Simulation summary

[PBE] FeB in I41/amd, at the lattice parameters of MoB: mean nearest-neighbor separation = 2.057 Å, avg. NN distance at the Fe site (7 neighbors) = 2.353 Å
[PBEsol] ScCdInO4 in R3m, +2.4% (0001) biaxial strain, out-of-plane dimension fixed: mean nearest-neighbor separation = 2.142 Å, minimum distance from In to its nearest neighbors = 2.268 Å, longest In bond length in the first coordination shell = 2.282 Å
[PBE] SrPbSn2O6 in I-42m, under uniaxial strain of +2% in the [001] direction, other dimensions fixed: mean nearest-neighbor separation = 2.210 Å, minimum distance from O to its nearest neighbors = 2.087 Å, longest O bond length in the first coordination shell = 2.137 Å
[PBEsol] WMoTe4, freestanding sheet, under an in-plane biaxial strain of +0.5%: mean nearest-neighbor separation = 2.717 Å, geometric thickness (center to center of the outermost atoms) = 3.609 Å, minimum distance from W to its nearest neighbors = 2.720 Å, longest W bond length in the first coordination shell = 2.722 Å
[PBEsol] HgZnSnS4 in I-4, under uniaxial strain of -4.5% in the [110] direction, other dimensions fixed: mean nearest-neighbor separation = 2.357 Å, minimum distance from Sn to its nearest neighbors = 2.411 Å, longest Sn bond length in the first coordination shell = 2.413 Å
[PBE] Hf2NbTa2C5 in Imm2, +1.5% shear strain between [100] and [001]: mean nearest-neighbor separation = 2.238 Å, minimum distance from C to its nearest neighbors = 2.218 Å, longest C bond length in the first coordination shell = 2.347 Å
[PBE] BaSrTi2O6 in Amm2, applied [010]–[001] shear of +3.6%: mean nearest-neighbor separation = 2.062 Å, minimum distance from Sr to its nearest neighbors = 2.668 Å, longest Sr bond length in the first coordination shell = 3.063 Å
[PBEsol] Co7Cu in C2/m, +1% uniaxial strain along [001], other dimensions held: mean nearest-neighbor separation = 2.447 Å, minimum distance from Cu to its nearest neighbors = 2.475 Å, longest Cu bond length in the first coordination shell = 2.506 Å
[PBE] Au2Sb in P4/nmm, on the lattice of Cu2Sb: mean nearest-neighbor separation = 2.548 Å, mean first-shell distance at the Au site = 2.764 Å
[PBEsol] MgZn3O4 in P3m1, under uniaxial strain of -3% in the [0001] direction, other dimensions fixed: mean nearest-neighbor separation = 1.955 Å, minimum distance from Mg to its nearest neighbors = 1.945 Å, longest Mg bond length in the first coordination shell = 1.964 Å
[PBEsol] TiSSe, freestanding sheet, at the lattice parameters of SnSSe: mean nearest-neighbor separation = 2.424 Å, geometric thickness (center to center of the outermost atoms) = 2.834 Å, avg. NN distance at the Ti site (6 neighbors) = 2.537 Å
[r2SCAN] HfGe2SiO8 in Pm, at the lattice parameters of HfTi2SiO8: mean nearest-neighbor separation = 1.897 Å, avg. NN distance at the Ge site (6 neighbors) = 1.938 Å
[PBE] Cr2PAs in Pmn21, under uniaxial strain of +3% in the [010] direction, other dimensions fixed: mean nearest-neighbor separation = 2.357 Å, minimum distance from P to its nearest neighbors = 2.312 Å, longest P bond length in the first coordination shell = 2.851 Å
[PBEsol] MoCoSi in F-43m, at the lattice parameters of HfCoSi: mean nearest-neighbor separation = 2.476 Å, avg. NN distance at the Mo site (4 neighbors) = 2.476 Å
[PBE] MoSi2 in P6222, at the lattice parameters of CrSi2: mean nearest-neighbor separation = 2.467 Å, avg. NN distance at the Mo site (10 neighbors) = 2.518 Å
[PBEsol] GeZn3O4 in P4/mmm, at the lattice parameters of CdZn3O4: mean nearest-neighbor separation = 2.095 Å, avg. NN distance at the Ge site (6 neighbors) = 2.240 Å
[r2SCAN] VRh2Sn in I4/mmm, +1% (001) biaxial strain, out-of-plane dimension fixed: mean nearest-neighbor separation = 2.750 Å, minimum distance from Sn to its nearest neighbors = 2.750 Å, longest Sn bond length in the first coordination shell = 2.936 Å
[PBEsol] LaYV2O8 in I-4m2, applied [110]–[001] shear of +3.38%: mean nearest-neighbor separation = 1.821 Å, minimum distance from O to its nearest neighbors = 1.705 Å, longest O bond length in the first coordination shell = 1.720 Å
[PBE] Ga2Al3P2As3 in Cm, +3.6% (001) biaxial strain, out-of-plane dimension fixed: mean nearest-neighbor separation = 2.473 Å, minimum distance from P to its nearest neighbors = 2.441 Å, longest P bond length in the first coordination shell = 2.474 Å
[PBEsol] La3Ru4Fe4B6 in Fmm2, +4.5% shear strain between [010] and [100]: mean nearest-neighbor separation = 2.221 Å, minimum distance from Ru to its nearest neighbors = 2.158 Å, longest Ru bond length in the first coordination shell = 2.261 Å
[PBE] CsAuSe in Cmcm, under uniaxial strain of +3.6% in the [100] direction, other dimensions fixed: mean nearest-neighbor separation = 2.856 Å, minimum distance from Se to its nearest neighbors = 2.452 Å, longest Se bond length in the first coordination shell = 2.452 Å
[PBE] Na2TaNbO6 in R3, +1.5% biaxial strain in the (0001) plane, other dimensions held: mean nearest-neighbor separation = 2.023 Å, minimum distance from Na to its nearest neighbors = 2.424 Å, longest Na bond length in the first coordination shell = 2.562 Å
[PBEsol] Pb2ZrTiO6 in R3m, +1.6% (0001) biaxial strain, out-of-plane dimension fixed: mean nearest-neighbor separation = 2.060 Å, minimum distance from O to its nearest neighbors = 1.898 Å, longest O bond length in the first coordination shell = 2.103 Å
[r2SCAN] ZrMo2 Laves phase, +1.6% (001) biaxial strain, out-of-plane dimension fixed: mean nearest-neighbor separation = 2.856 Å, minimum distance from Mo to its nearest neighbors = 2.706 Å, longest Mo bond length in the first coordination shell = 2.727 Å